First-principles data

When a neutral As vacancy (site 1 of 2) in Al3PAs2 in P3m1 (54-atom cell) is calculated with GGA-PBEsol (remark: doubtful: the moment doesn't fit the electron count, so bands are partly filled on this k-mesh), the total magnetic moment per cell is 0.772 Bohr magnetons and the highest spin magnetic moment among all atomic sites is 0.039 Bohr magnetons.